Calculated properties

Within transition-state theory on optB88-vdW//r²SCAN+rVV10, the reaction O-H* + Hf(MeCp)2Me(OMe) → O-Hf(MeCp)2(OMe)* + CH4 (Hf(MeCp)2Me(OMe) = methoxo(methyl)bis(methylcyclopentadienyl)hafnium) on OH-terminated α-cristobalite SiO2(101) (single silanols, 4.9 OH/nm²) (1.63 nm² cell, gas at 10 Pa) (remark: r2SCAN+rVV10 missed its lab check on sticking probabilities; an upper limit; with estimated vibrations) is found to have a log10 of the net rate per site in s⁻¹ at 150 °C, ignoring competing reactions of -0.3, a log10 of the net rate per site in s⁻¹ at 250 °C, ignoring competing reactions of -1.1, a log10 of the net rate per site in s⁻¹ at 350 °C, ignoring competing reactions of -1.7 and a log10 of the net rate per site in s⁻¹ at 450 °C, ignoring competing reactions of -2.1.

The reaction [C4H9S]* + AlEt3 → Et* + [C4H9S]AlEt2 (AlEt3 = triethylaluminium) at a full inhibitor layer of butanethiol (bound by BuSH → C4H9S* + ½ H2; 5.7 per nm²) on bare Ru(0001) (1.57 nm² cell, gas at 10 Pa) was studied in transition-state theory on optB88-vdW//r²SCAN+rVV10 (remark: not checked against measurements; from a constrained structure, not a true saddle; the final products' energy is unknown; with estimated vibrations), where its log10 of the net rate per site in s⁻¹ at 150 °C, ignoring competing reactions equals -37.0, its log10 of the net rate per site in s⁻¹ at 250 °C, ignoring competing reactions equals -30.4 and its log10 of the net rate per site in s⁻¹ at 350 °C, ignoring competing reactions equals -26.0.

The reaction C11H19O2* + H2 → Hthd + H* at a full inhibitor layer of 2,2,6,6-tetramethyl-3,5-heptanedione (enol) (bound by Hthd → C11H19O2* + ½ H2; 1.3 per nm²) on bare W(110) surface (1.48 nm² cell, gas at 10 Pa) was studied in transition-state theory on rev-vdW-DF2//r²SCAN+rVV10 (remark: r2SCAN+rVV10 missed its lab check on layers' densities and losses), where its log10 of the net rate per site in s⁻¹ at 150 °C, ignoring competing reactions equals -26.8, its log10 of the net rate per site in s⁻¹ at 250 °C, ignoring competing reactions equals -17.8, its log10 of the net rate per site in s⁻¹ at 350 °C, ignoring competing reactions equals -12.3 and its log10 of the net rate per site in s⁻¹ at 450 °C, ignoring competing reactions equals -9.2.

The reaction O-H* + Hf(MeCp)2Me2 → O-Hf(MeCp)Me2* + MeCpH (Hf(MeCp)2Me2 = dimethylbis(methylcyclopentadienyl)hafnium) on O-covered TiN(111) (1 ML O in the sites the next N layer would occupy), 1/3 of the O carrying H (1.62 nm² cell, gas at 10 Pa) was studied in transition-state theory on optB88-vdW//r²SCAN+rVV10 (remark: r2SCAN+rVV10 missed its lab check on sticking probabilities; a higher saddle may lie on the way; an unconfirmed saddle; with estimated vibrations), where its log10 of the net rate per site in s⁻¹ at 150 °C, ignoring competing reactions equals -5.1, its log10 of the net rate per site in s⁻¹ at 250 °C, ignoring competing reactions equals -4.4, its log10 of the net rate per site in s⁻¹ at 350 °C, ignoring competing reactions equals -3.9 and its log10 of the net rate per site in s⁻¹ at 450 °C, ignoring competing reactions equals -3.5.

The reaction O-H* + MoF6 → O-MoF5* + HF at a full inhibitor layer of butylphosphonic acid (bound by BuPO3H2 + OH* → PC4H10O3* + H2O; 5.4 per nm²) on amorphous Al2O3 with 7.2×10¹⁴ OH/cm² (1.11 nm² cell, gas at 10 Pa) was studied in transition-state theory on r²SCAN+rVV10 (remark: not checked against measurements; from a constrained structure, not a true saddle; one patch of a glass that a learned potential made; the final products' energy is unknown; the reference layer relaxed to a lower form; the slab has a lower form; with estimated vibrations), where its log10 of the net rate per site in s⁻¹ at 250 °C, ignoring competing reactions equals -44.2, its log10 of the net rate per site in s⁻¹ at 400 °C, ignoring competing reactions equals -34.5 and its log10 of the net rate per site in s⁻¹ at 550 °C, ignoring competing reactions equals -28.3.

The reaction O-H* + Hf(NMe2)4 → O-Hf(NMe2)3* + HNMe2 (Hf(NMe2)4 = tetrakis(dimethylamido)hafnium) at a full inhibitor layer of aniline (bound by aniline + OH* → C6H6N* + H2O; 4.6 per nm²), less one molecule per cell, on hydroxylated (-111) surface of monoclinic HfO2 with terminal and bridging OH coverages of 2.3 and 2.3 nm⁻², respectively (1.31 nm² cell, gas at 10 Pa) was studied in transition-state theory on optB88-vdW//r²SCAN+rVV10 (remark: not checked against measurements; a higher saddle may lie on the way; from a constrained structure, not a true saddle; with estimated vibrations), where its log10 of the net rate per site in s⁻¹ at 150 °C, ignoring competing reactions equals -41.0, its log10 of the net rate per site in s⁻¹ at 250 °C, ignoring competing reactions equals -34.9 and its log10 of the net rate per site in s⁻¹ at 350 °C, ignoring competing reactions equals -30.7.

The reaction HfCp(OMe)3 → Hf(OMe)3* + C5H5* (HfCp(OMe)3 = (cyclopentadienyl)trimethoxohafnium) on bare Cu(111) (0.88 nm² cell, gas at 10 Pa) was studied in transition-state theory on optB88-vdW//r²SCAN+rVV10 (remark: r2SCAN+rVV10 missed its lab check on sticking probabilities; crowded by its periodic images; the product can fall back, so it assumes a further step that takes 1 s), where its log10 of the net rate per site in s⁻¹ at 150 °C, ignoring competing reactions equals -1.3, its log10 of the net rate per site in s⁻¹ at 250 °C, ignoring competing reactions equals -1.9, its log10 of the net rate per site in s⁻¹ at 350 °C, ignoring competing reactions equals -3.3 and its log10 of the net rate per site in s⁻¹ at 450 °C, ignoring competing reactions equals -4.6.

The reaction MoOF3* + H2 → MoHOF2* + HF on AlN(0001), with NH2 on three in four of the top Al atoms and NH3 on the rest, carrying the product of N-H* + MoOF4 → N-MoOF3* + HF (1.00 nm² cell, gas at 10 Pa) was studied in transition-state theory on optB88-vdW//r²SCAN+rVV10 (remark: not checked against measurements; the polar slab has an unscreened field; the precursor's own reaction is doubtful; the reference surface relaxed to a lower form), where its log10 of the net rate per site in s⁻¹ at 150 °C, ignoring competing reactions equals -14.5, its log10 of the net rate per site in s⁻¹ at 250 °C, ignoring competing reactions equals -11.2, its log10 of the net rate per site in s⁻¹ at 350 °C, ignoring competing reactions equals -9.0 and its log10 of the net rate per site in s⁻¹ at 450 °C, ignoring competing reactions equals -7.5.